DFT results

Calculations on near-interfacial oxygen vacancy in the SiO2/Si(110) system (0.6 Å from interface 2 in a-SiO2, coordinated by 2 Si) with HISS (remark: one site in one model; a metastable level in HSE06; not converged with the cell's size; the same calculation in HSE06 missed its lab check) yield a transition level above valence band of Si (+2/+1) of 0.01 eV.

Calculations on an O vacancy near the interface of HfO2/SiO2 on Si(110) (0.9 Å deep in amorphous HfO2 from its first interface with SiO2, interface 2, site bonded to 3 Hf) with TASK (remark: one site in one model; a metastable level in HSE06; the same calculation in HSE06 missed its lab check) yield a transition level above valence band of Si (+1/0) of 0.56 eV.

With HSE06, we obtain for three-coordinated Si defect (2 × N, 1 × O neighbors) near the interface of Si(001) with Si4O5N2 (depth in a-Si4O5N2 = 4.1 Å, relative to interface 1) (remark: one site in one model; one charge is only metastable; this method missed its lab check) a transition level above valence band of Si (+1/0) of -0.12 eV, a transition level below conduction band of Si (+1/0) of 1.24 eV, a transition level above valence band of amorphous Si4O5N2 (+1/0) of 2.25 eV, a transition level below conduction band of amorphous Si4O5N2 (+1/0) of 3.76 eV, a transition level above valence band of Si (0/-1) of 1.31 eV and a transition level below conduction band of Si (0/-1) of -0.18 eV.